Q: What does GGA-PBE give for Ta2WRu [P4/mmm] (+3% uniaxial strain along [110])?
A: The volume is 16.7 Å³/atom.

Task: estimate the GGA-PBEsol result for HfTiCrN3 [#44].
Answer: net magnetic moment 0.34 μB/atom

Q: What does LAK give for Ga2InSc2N5 [#166] (biaxially strained by +2.25% in the (0001) plane, cell otherwise fixed)?
A: The theoretical smallest direct gap is 2.095 eV.

Task: estimate the HSE06@PBE result for an isolated sheet of InTe.
Answer: theoretical band gap 2.00 eV

Task: estimate the r2SCAN+D3(BJ) result for MoWNbS6 [#8] (+1.5% biaxial strain parallel to (010)).
Answer: density of states within about 0.2 eV of the Fermi level 0.299 states/eV per atom, energy relative to the unstrained cell 3.129 meV/atom and mean in-plane stress, positive in tension 2.005 GPa

Q: What does PET-OMat-S (machine-learned potential) give for CdCu3SnSiO8 [R3m]?
A: The volume is 11.7 Å³/atom.

Q: What does PBE+D3(BJ) give for W2S3Se [#156] (-0.5% biaxial strain parallel to (0001)) (remark: without LO-TO splitting)?
A: The highest zone-center phonon frequency is 433 cm-1.

Task: estimate the GGA-PBEsol result for RuCo2Cu [Imm2] (-1.5% uniaxial strain along [010]).
Answer: density of states within about 0.2 eV of the Fermi level 1.277 states/eV per atom, mean Fermi velocity 2.115 10⁵ m/s, spin polarisation near the Fermi level -8.05 %, largest spin moment on one atom 1.258 μB, energy relative to the unstrained cell 2.559 meV/atom and uniaxial stress, positive in tension -4.866 GPa

Q: What does SevenNet-l3i5 (machine-learned potential) give for NiPt2CoSi4 [#6]?
A: The bulk modulus is 173 GPa.

Task: estimate the WC result for TlMo6Te8 [#148].
Answer: density of states within about 0.4 eV of the Fermi level 0.411 states/eV per atom

Q: What does GGA-PBE give for Cd4SeTe3 [#156] (+2% biaxial strain parallel to (0001))?
A: The volume is 36.0 Å³/atom.

Q: What does r²SCAN give for Ni (spin-restricted) (remark: doubtful)?
A: The density of states within about 0.4 eV of the Fermi level is 2.054 states/eV per atom.

Q: What does PET-MAD-S 1.6 (machine-learned potential) give for Nb4HfC2N3 [#160] (remark: without LO-TO splitting)?
A: The highest zone-center phonon frequency is 621 cm-1.

Q: What does MACE-MPA-0 (machine-learned potential) give for SiGe [#156]?
A: The lowest optical phonon at the zone centre (negative if imaginary) is 62.51 cm⁻¹.

Q: What does GGA-PBEsol give for NbZrPb2O6 [#225] (+2.4% biaxial strain parallel to (001))?
A: The volume is 14.2 Å³/atom.

Task: estimate the GGA-PBEsol result for V2Ta3Hf2C7 [#160] (+1.2% biaxial strain parallel to (0001)).
Answer: lattice constant a 3.166 Å, lattice constant c 52.44 Å, density 11.88 g/cm³, mean distance to the nearest neighbour 2.193 Å, shortest distance from Hf to its first shell of neighbours 2.244 Å and longest distance from Hf to its first shell of neighbours 2.302 Å

Task: estimate the PET-OMAD-S (machine-learned potential) result for Nb2Hf3CN4 [#166].
Answer: formation energy -1.55 eV/atom

Q: What does GW (G0W0 from PBE) give for Na2Te [#194]?
A: The theoretical band gap is 2.05 eV.

Task: estimate the r2SCAN+rVV10 result for Sn2Hg3Ag3 [#25] (remark: doubtful: it includes the strain energy of another functional's geometry).
Answer: formation energy 0.11 eV/atom

Q: What does AM05 give for CuCoGeSi [#26] (+2.4% uniaxial deformation along [010])?
A: The density of states within about 0.2 eV of the Fermi level is 0.334 states/eV per atom, the energy relative to the unstrained cell is 2.943 meV/atom and the uniaxial stress, positive in tension is 3.072 GPa.

Task: estimate the PET-OMat-S (machine-learned potential) result for MnFe4 [#139].
Answer: formation energy 0.03 eV/atom

Q: What does DFT-LDA give for In3PAs2 [#119] (+3% biaxial strain parallel to (001))?
A: The energy relative to the unstrained cell is 11.25 meV/atom and the mean in-plane stress, positive in tension is 2.270 GPa.

Task: estimate the GGA-PBEsol result for VMnP2 [#31] (-3% uniaxial deformation along [100]).
Answer: lattice constant a 2.980 Å, lattice constant b 5.320 Å, lattice constant c 5.972 Å, density 5.886 g/cm³, mean distance to the nearest neighbour 2.304 Å and shortest distance from V to its first shell of neighbours 2.297 Å

Q: What does PBE+D3(BJ) give for TiZrS4 [#164] (under +1.8% shear between [0001] and [1-100])?
A: The mean distance to the nearest neighbour is 2.487 Å, the shortest distance from Ti to its first shell of neighbours is 2.442 Å and the longest distance from Ti to its first shell of neighbours is 2.445 Å.

Q: What does r2SCAN+D3(BJ) give for HgNa2I4 [#82] (biaxially strained by +2% in the (001) plane, cell otherwise fixed)?
A: The theoretical smallest direct gap is 2.738 eV.

Q: What does RPBE give for Al2PN [#115]?
A: The volume is 15.3 Å³/atom.

Task: estimate the GGA-PBEsol result for GaBiO3 [#194].
Answer: static dielectric constant 37.5

Q: What does HSEsol give for a sheet of TiF3 (-2% biaxial strain in its plane) (remark: doubtful: this k-mesh is coarse for a metal)?
A: The electron affinity is 3.89 eV.

Q: What does GGA-PBEsol give for NiRbCsF6 [#216]?
A: The volume is 18.1 Å³/atom.

Task: estimate the EAM (force field) result for tetrataenite (FeNi) (+1.6% uniaxial deformation along [001]).
Answer: lowest optical phonon at the zone centre (negative if imaginary) 192.2 cm⁻¹

Q: What does SevenNet-0 (machine-learned potential) give for SnHfPb2O6 [#123]?
A: The lowest optical phonon at the zone centre (negative if imaginary) is -109.3 cm⁻¹.

Q: What does DFT-LDA give for In4TeSe2S [#156] (ordering with P3m1 symmetry, 12% of pairs unlike) (remark: doubtful: it includes the strain energy of another functional's geometry)?
A: The energy relative to the P3m1 order with 0% unlike pairs is -0.398 meV/atom.